orthorhombic TiNb5Ni2Si6 (space group #44)
functional: r2SCAN meta-GGA
volumetric mass density: 6.36 g/cm³
cohesive energy: 6.00 eV atom⁻¹
electronic DOS g(EF): 0.39 per eV per atom

rhombohedral KAc3P2Te2 (space group #166)
functional: r2SCAN with spin-orbit coupling
r2SCAN spin splitting at the valence band maximum: 0.000 meV
valence-band-edge Rashba constant calculated with r²SCAN: 0.00 eV Å
spin splitting at the bottom of the conduction band with the r2SCAN meta-GGA: 0.000 meV
αR (CBM, r2SCAN): 0.00 eV Å
r2SCAN VBM valley splitting: 0.000 meV

K2YbI2Br2 (space group Pbam), no spin
functional: r2SCAN+rVV10
formation energy per atom: -1.9 eV atom⁻¹

tetragonal Dy2MgPd2 (space group #127), interstitial H
functional: r2SCAN meta-GGA
remark: 4f moments left out
single-atom hydrogen binding energy in the host: 0.56 eV
lattice volume expansion due to a single hydrogen interstitial: -2.2 Å3
ΔM_tot of the cell on adding one H atom: 0.00 μB